Computed values

- CoFeReGe (space group F-43m, no. 216): TM net magnetic moment μ 0.9 μ_B/atom